DFT results

Compound & Symmetry & Method & Result \\
\hline
Nb3Rh3Cs2Te12 & #1 & r2SCAN+rVV10 & calculated density 5.81 g/cm3; ΔE vs. competing phases 23 meV per atom \\
Ni2La8Sb5 & #1 & r2SCAN & calculated density 6.63 g/cm3; cohesive energy 4.63 eV/atom; electronic density of states at the Fermi level N(E_F) 0.67 per eV per atom \\
V2K2Rb2O7 & #12 & r2SCAN & calculated density 3.27 g/cm3; ΔE vs. competing phases -3 meV per atom; cohesive energy 4.97 eV/atom \\
Zn2Ni6CN & #123 & r2SCAN & calculated density 8.15 g/cm3; cohesive energy 4.44 eV/atom; electronic density of states at the Fermi level N(E_F) 0.55 per eV per atom \\
Tc2CoCaO6 & #146 & r2SCAN+U & calculated density 5.77 g/cm3; ΔE vs. competing phases 55 meV per atom \\
CeNb5O14 & P21/m & r2SCAN & calculated density 5.08 g/cm3; ΔE vs. competing phases 47 meV per atom; cohesive energy 6.79 eV/atom \\
CuLi2F4 & #14 & r2SCAN & calculated density 3.79 g/cm3; ΔE vs. competing phases 36 meV per atom; cohesive energy 4.07 eV/atom \\
Sr2KCl5 & #140 & r2SCAN+rVV10 & calculated density 3.04 g/cm3; ΔE vs. competing phases 46 meV per atom; cohesive energy 4.16 eV/atom \\